Simulation summary

r²SCAN run on W-Cr-Al compound WCr₂Al [Imm2] finished: Vzz(W) = -9.56 ×10²¹ V/m², ηQ(W) = 0.85, Vzz(Al) = 0.93 ×10²¹ V/m², ηQ(Al) = 0.28, magnitude of CQ(Al) = 3.30 MHz, frequency of the uppermost Al NQR line = 0.974 MHz
r2SCAN+rVV10 shifted to the HSE06 gap run on C₁₃H₁₇N₇O [P1̄] finished: RI at 589 nm (vibration direction 23° from a) = 1.52, index of refraction at 44° to the b-axis for a wavelength of 589 nm = 1.91, 589 nm refractive index for polarization 23° off the c-axis = 2.01
r²SCAN run on Ba-Sr-Zn compound BaSr₄Zn [P4/mmm] finished: real part of the dielectric function at 633 nm = -8.4, dielectric loss factor ε″ at 633 nm wavelength = 8.4
r²SCAN run on strontium ruthenium silicide SrRuSi₃ [I4mm] finished: distance between the nearest ruthenium and silicon atoms = 2.38 Å, distance between the nearest strontium and silicon atoms = 3.13 Å
r2SCAN+rVV10 run on strontium lanthanum telluride SrLa₂Te₄ [Cmcm] finished: normalized first moment of the occupied Te 5p projected density of states about the VBM = -1.54 eV
r²SCAN run on Zr2V3Si4 [P21/c] finished: plasma frequency = 2.74 eV, RMS Fermi velocity = 3.03 ×10⁵ m/s, bulk resistivity × electron mean free path = 21.1 ×10⁻¹⁶ Ω m², lowest Drude plasma frequency = 2.54 eV, max. plasma freq. = 2.95 eV, figure of merit ρλ along the optimal transport axis = 19.1 ×10⁻¹⁶ Ω m²
r²SCAN run on Sr2CaPN [P4/mmm] finished: Pugh's ductility index (B/G) = 1.23, longitudinal wave velocity = 5.80 km/s, vt = 3.62 km/s, average speed of sound = 3.99 km/s, θD = 411 K, theoretical minimum κL = 0.87 W/m·K
r²SCAN run on lanthanum cobalt germanide La₂CoGe₃ [P6/mmm] finished: average volume per atom = 22.4 Å^3/atom
r²SCAN run on TiSnGeO₆ [P3̄1c] finished: CBM effective mass = 1.10 mₑ
r²SCAN run on silver nickel selenide AgNiSe₂ [R3̄m] finished: stiffness coefficient c11 = 130 GPa, stiffness coefficient c12 = 50.5 GPa, stiffness coefficient c13 = 64.8 GPa, stiffness coefficient c33 = 114 GPa, stiffness coefficient c44 = 19.1 GPa, stiffness coefficient c14 = 6.6 GPa
r²SCAN run on HfZr4Ag [P4/mmm] finished: imaginary part of the interband dielectric function at 0.5 eV = 92, imaginary part of the interband dielectric function at 0.75 eV = 61, imaginary part of the interband dielectric function at 1 eV = 42, imaginary part of the interband dielectric function at 1.25 eV = 34, imaginary part of the interband dielectric function at 1.5 eV = 29, imaginary part of the interband dielectric function at 2 eV = 21
r²SCAN run on Zr3Pd3In2Al [Amm2] finished: unscreened plasma energy of the conduction electrons = 2.57 eV, smallest eigenvalue of the unscreened plasma frequency tensor = 0.94 eV, lowest plasmon energy = 13.71 eV, αs (opaque sample) = 44 %, fraction of daylight transmitted by a 10-nm-thick film = 19 %, spectral width of the hyperbolic regime = 0.22 eV